First-principles data

Compound, Symmetry, System, Theory, Remark, Result
ZrS3, P21/m, "Mn substituting for S (site 1 of 3), 1 in 24", vdW-DF-C09, doubtful: it includes the strain energy of another functional's geometry, ΔE_sub 1.26 eV
Nb2 S8 V1 W1, "Pmm2, No. 25", "neutral missing Nb atom (Va_Nb) (site 2 of 2), supercell of 24 atoms", PBEsol, -, largest on-site spin moment 0.000 μB
Hf3 O1 Zn1(110) slab, "Cmcm, No. 63", 6.4 Å thin film, vdW-DF3-opt1, -, DOS within ~0.2 eV of EF 1.025 states/eV per atom
Mg1 Se1 Te7 Zn7, "Cm, No. 8", "neutral missing Te atom (VTe) (site 7 of 7), 32 atoms per supercell, pure elements as reference", PBEsol, doubtful: it relaxed to a cell whose proportions differ from the given one's by over 8%, ΔEf 3.07 eV
In4 La1 Ru1, "Pmma, No. 51", -, PBEsol, -, DOS within ~0.4 eV of EF 0.473 states/eV per atom; GH 39.95 GPa; isotropic Young's modulus in the Voigt–Reuss–Hill (VRH) scheme 103.2 GPa; ν (Hill average) 0.291; polycrystalline P-wave velocity 4.003 km s⁻¹; polycrystalline shear wave velocity 2.174 km s⁻¹
Gd1 Pt2 Si2(100) slab, "P4/nmm, No. 129", 8.3 Å thin film, BEEF-vdW, -, magnetic moment per atom 1.40 μB/atom
ordered HfS1.2Se0.8, "C2/m, No. 12", "freestanding sheet, 2 ML", HISS, -, CBM depth below vacuum 4.90 eV
B4 Hf1 Nb2, "Immm, No. 71", "neutral Hf antisite on the Nb site (HfNb), 35 atoms per supercell, pure elements as reference", r2SCAN, -, ΔEf -0.06 eV
Co1 Mo3 V4, "P4/mmm, No. 123", -, r2SCAN, -, DOS within ~0.4 eV of EF 0.780 states/eV per atom; spin polarisation in the vicinity of the Fermi level 20.54 %; largest on-site spin moment 1.445 μB
Sc3Si5, P1, "neutral Sc vacancy (10-fold site), 32-atom cell", AM05, -, DOS within ~0.4 eV of EF 0.369 states/eV per atom
Ag4 Au3 Sn2(001) slab, "C2/m, No. 12", 16.7 Å thin film, r2SCAN, doubtful, DOS within ~0.2 eV of EF 0.297 states/eV per atom
Sn4S4Se3Te, Cm, "In substituting for Sn (site 3 of 3), 1 in 8", r2SCAN, -, ΔE_sub 0.09 eV
Cd1 Mg1 S1 Se1 Te2 Zn2, "P1, No. 1", -, HSE06, -, volume per atom 27.3 Å^3/atom
Al5 Co1 Ni2 Ru2, "P4mm, No. 99", "neutral missing Co atom (VCo), 40 atoms per supercell, pure elements as reference", r2SCAN, -, ΔEf 1.23 eV
In1 N2 Ti4 Zn1, "P-6m2, No. 187", "S replacing N (SN), site fraction 1/8", r2SCAN, -, ΔE_sub 2.21 eV
Mg3 O8 Sn5, "Pm, No. 6", "neutral missing O atom (VO) (site 4 of 8), 32 atoms per supercell, pure elements as reference", r2SCAN+rVV10, -, ΔEf 4.55 eV
Fe3 La1 Ta2(110) slab, "P4/mmm, No. 123", 8.6 Å thin film, optPBE-vdW, doubtful, work function φ 3.71 eV
Ag2 B1 S4 Sb1, "Pmn21, No. 31", -, PBEsol, -, computed widest band gap in the vicinity of the Fermi level 0.846 eV; computed HOMO-LUMO energy gap ΔEHL 0.846 eV
Al5Si, P-62m, "(10-10) surface, 12.7 Å film", MACE-MPA-0 (machine-learned potential), -, γ_surf 0.85 J m⁻²
Al1 Cu4, "P21/m, No. 11", -, PBEsol, -, volume per atom 11.8 Å^3/atom
Al1 Cu8 In1 La2, "Immm, No. 71", -, PBEsol, -, formation energy -0.23 eV atom⁻¹
ordered Si0.5Ge0.3Sn0.2, "Imm2, No. 44", "neutral missing Sn atom (VSn) (next to 2 Ge and 2 Si), 30 atoms per supercell, pure elements as reference", PET-OMAD-S (machine-learned potential), -, ΔEf 2.05 eV
Cs2V5O13, I4mm, "neutral O vacancy (site 1 of 4), 40-atom cell, from the pure elements", HSE06, doubtful: it includes the strain energy of another functional's geometry, ΔEf 3.69 eV
Co3NiCu3, Imm2, "(010) surface, 8.7 Å film", BEEF-vdW, doubtful: it includes the strain energy of another functional's geometry, γ_surf 1.93 J m⁻²